| Crystal | System | Theory | Distance from the Mn atom to its nearest neighbour, Se (charge -2) [Å] | Displacement of the Mn atom from the lattice site (charge -2) [Å] |
|---|---|---|---|---|
| 2H-tungsten diselenide | Mn on the W site | HSE06 | 2.42 | 0.25 |